Computed values

Compound	Space group	Functional	Remark	Bulk modulus B_0 [GPa]
Ir4N	Pm-3m	r2SCAN	doubtful: two programs disagree under PBEsol	325
WTi2B2	P4/mbm	HSE06	-	252
HgMn2MgSTe3	Pm	PET-OMat-S (machine-learned potential)	not the ground state	37
AgCaAs	P-6m2	PBEsol	-	60